DFT results

a 5-atom Rh cluster on bare RuO2(110), unreacted with the surface
functional: PBEsol
remark: the same calculation in r2SCAN+rVV10 missed its lab check; the slab's magnetism may be an artefact
energy of the heaped or upright form less the flat-lying form: -0.86 eV

Ru_3 on TiN(111):O, with O in all sites of the next N layer, adsorption only, no surface reaction
functional: RPBE
remark: the same calculation in r2SCAN+rVV10 missed its lab check; its magnetic state differs between methods; an idealized termination
energy of the heaped or upright form less the flat-lying form: -0.32 eV

a 4-atom Ni cluster on Al(111), unreacted with the surface
functional: r2SCAN+rVV10
remark: this method missed its lab check; a larger cell may hold a lower, longer shape; rests on an intact structure that is metastable against reacting with the surface
energy of the heaped or upright form less the flat-lying form: 1.01 eV

supported Rh_5 cluster on surface-fluorinated α-Al₂O₃(0001) carrying 15.3 bridge-bonded F atoms/nm², adsorption only, no surface reaction
functional: rev-vdW-DF2
remark: the same calculation in r2SCAN+rVV10 missed its lab check; the flat form isn't level
energy of the heaped or upright form less the flat-lying form: -1.12 eV

a 3-atom Ru cluster on bare β-Si3N4(0001), unreacted with the surface
functional: rev-vdW-DF2
remark: the same calculation in r2SCAN+rVV10 missed its lab check; an atom lies within the surface; the surface is metastable, as it has a lower form
energy of the heaped or upright form less the flat-lying form: 1.66 eV

supported Mo cluster of 3 atoms on α-SiO₂(101) (cristobalite) with 4.9 single SiOH/nm², adsorption only, no surface reaction
functional: PBEsol
remark: the same calculation in r2SCAN+rVV10 missed its lab check; rests on an intact structure that is metastable against reacting with the surface; the flat form isn't level
energy of the heaped or upright form less the flat-lying form: 0.34 eV

Au_6 cluster adsorbed on Cu(111), adsorption only, no surface reaction
functional: r2SCAN+rVV10
remark: this method missed its lab check; a larger cell may hold a lower, longer shape
energy of the heaped or upright form less the flat-lying form: 0.44 eV

Co_4 on Ru(0001)-(2×2)-O (0.25 ML, hcp sites), adsorption only, no surface reaction
functional: r2SCAN+rVV10
remark: this method missed its lab check; a larger cell may hold a lower, longer shape; rests on an intact structure that is metastable against reacting with the surface; the slab's magnetism may be an artefact
energy of the heaped or upright form less the flat-lying form: 0.66 eV